{"formula": "rhombohedral perovskite AlLaO3", "case": "strontium atom occupying a lanthanum lattice site paired with a magnesium atom occupying an aluminum lattice site", "xc": "PBE0", "remark": "a level of Mg_Al–Sr_La may be missing", "pair binding energy for Mg_Al^{-} + Sr_La^{-} ⇌ (Mg_Al-Sr_La)^{2-} (positive means attraction) [eV]": -0.13}
{"formula": "α-quartz SiO2", "sg": "P3221", "case": "F on O's site next to N on O's site", "xc": "HSE06", "remark": "F_O–N_O(0) is lower with its parts further apart", "pair binding energy for Fermi level in the middle of the gap (positive means attraction) [eV]": 1.58}
{"formula": "α-quartz GeO2", "sg": "P3121", "case": "F on O's site next to P on Ge's site", "xc": "HSE06", "remark": "F_O–P_Ge(0) has rearranged away from the named sites", "pair binding energy for F_O^{-} + P_Ge^{+} ⇌ (F_O-P_Ge)^{0} (positive means attraction) [eV]": 0.52}
{"formula": "θ-Al2O3", "case": "oxygen divacancy", "xc": "HSE06", "pair binding energy for V_O^{0} + V_O^{2+} ⇌ (V_O-V_O)^{2+} (positive means attraction) [eV]": 0.31, "pair binding energy for V_O^{0} + V_O^{0} ⇌ (V_O-V_O)^{0} (positive means attraction) [eV]": 0.09, "pair binding energy for V_O^{-} + V_O^{0} ⇌ (V_O-V_O)^{-} (positive means attraction) [eV]": 0.23}